The (Sn_{Si} + O_{i}) complex in quartz (SiO2) [P3_221, No. 154] (charge -2, C1 symmetry, atom: the defect's O, with 2 Si and 1 Sn as neighbours) was studied in HSE06 at r2SCAN's lattice, where its Einstein wavenumber ν̃_E in the stiffest direction with the remaining atoms held fixed equals 696 cm-1.

Within PBEsol at r2SCAN's lattice, Mg_{Si} in Si (charge +1, Td symmetry, atom: the defect's Mg, with 4 Si as neighbours) is found to have an Einstein frequency along the stiffest axis (all other atoms fixed, 64-site supercell, single k-point) of 248 cm-1.